[r2SCAN meta-GGA] antifluorite potassium oxide: density = 2.418 g/cm^3, mean distance to the closest neighbouring atom = 2.759 angstrom, lattice parameter a = 6.372 angstrom, average nearest-neighbor distance at the 4-coordinate K site = 2.759 angstrom; vs observed: density 2.32 g/cm³ (cubic, 298 K), a = 6.436 Å (anti-fluorite, 298 K)
[HSE06 hybrid DFT] ZrPtSn (P-62m, hexagonal) (remark: doubtful: the average over energy may be far from the value at the Fermi level itself, and can even change the other way): density of states within about 0.2 eV of the Fermi energy = 0.444 states/eV per atom
[r2SCAN meta-GGA] Mg3ZnO4 (P4/nmm, tetragonal), -0.75% biaxial strain parallel to (001): relative change in the (001) interplanar spacing = 0.572 %
[DFT-LDA] MgSn4Se5 (R-3m): formation energy from the elements = -0.52 eV atom⁻¹
[MACE-MPA-0 (machine-learned potential)] Au2ZnSnSeTe3 (Cm, monoclinic) (remark: without LO-TO splitting): top zone-centre optical mode = 162 cm^-1
[DFT (PBEsol)] CdAl4As4S (R3m), +0.5% biaxial strain in the (10-10) plane: relative change in the (10-10) interplanar spacing = -0.371 %
[DFT (PBEsol)] Cd2Hg3S5 (R3m, rhombohedral): lowest zone-center optical phonon frequency (negative if imaginary) = 20.04 cm^-1, mean phonon thermal conductivity κ_ph at a temperature of 300 K = 1.814 W/m-K, in-plane (⊥ c) lattice thermal conductivity at 300 K = 2.115 W/m-K, isotropic average of the lattice thermal conductivity tensor at 300 K in the absence of isotopic disorder = 1.834 W/m-K
[HSE06 hybrid DFT] Hf2V2CN3 (P4/mmm, tetragonal) (remark: doubtful: it includes the strain energy of another functional's geometry): formation energy from the elements = -1.35 eV atom⁻¹
[PBEsol+DMFT] NiCoGa2 (P4/mmm, tetragonal): largest lasting magnetic moment of any d shell in the paramagnetic regime = 0.173 Bohr magnetons, largest equal-time local magnetic moment of any d shell = 1.379 Bohr magnetons, effective mass enhancement = 1.357
[HISS] tungsten dioxide (WO2) (R3m, rhombohedral): computed electronic band gap = 1.87 eV
[TASK] Hg2Zn4TeSSe4 (C2, monoclinic): hole effective mass (harmonic mean over directions) = 0.306 m_e
[optB88-vdW] La2Al2O2Se3S (Pmc21, orthorhombic), lattice parameters set to La2Ga2O2Se3S values: computed electronic band gap = 1.63 eV
[r²SCAN+D3(BJ)] Hf4S5Te3 (Pm, monoclinic): formation energy from the elements = -1.54 eV atom⁻¹
[DFT (PBEsol)] RbIr2As2 (I4/mmm): formation energy from the elements = -0.41 eV atom⁻¹
[optB86b-vdW] Ca2PtInN (P4/mmm, tetragonal) (remark: doubtful: it includes the strain energy of another functional's geometry): formation energy from the elements = -0.62 eV atom⁻¹
[DFT (PBEsol)] Ti2TaIn (P4/mmm, tetragonal): ρ_0λ averaged over transport directions = 10.32 10⁻¹⁶ Ω m², ρλ perpendicular to the c-axis = 8.489 10⁻¹⁶ Ω m², c-axis resistivity–mean free path product = 18.11 10⁻¹⁶ Ω m², ν_VRH = 0.301, isotropic aggregate V_P = 4.734 km/s, transverse sound velocity v_t of the polycrystalline aggregate = 2.526 km/s
[r²SCAN0] aluminum sulfide (Al2S3) (Cm, monoclinic): computed electronic band gap = 3.74 eV; vs observed: Al2S3 (P61): band gap 4.1 eV
[r2SCAN meta-GGA] CdHg3SSeTe2 (Cm, monoclinic): formation energy from the elements = -0.31 eV atom⁻¹
[r²SCAN+D3(BJ)-ATM] Sr2Sn3O8 (C2/m, monoclinic): hole effective mass (harmonic mean over directions) = 4.457 m_e, maximum zone-centre vibrational frequency of the computational cell = 623.9 cm^-1
[r2SCAN meta-GGA] L12 Cu3Al: lattice parameter a = 3.644 angstrom, density = 7.467 g/cm^3, mean distance to the closest neighbouring atom = 2.577 angstrom
[r2SCAN meta-GGA] Na6AsPS8 (Pm, monoclinic): low-frequency dielectric constant = 5.5
[rVV10] HfNb2S6 (P-31m): density of states within about 0.2 eV of the Fermi energy = 0.589 states/eV per atom
[SG4] CaYCuZn (F-43m, cubic): formation energy from the elements = -0.15 eV atom⁻¹
[AM05] Cs2PdBr3Cl (Amm2, orthorhombic) (remark: doubtful): effective mass of electrons = 1.36 m_e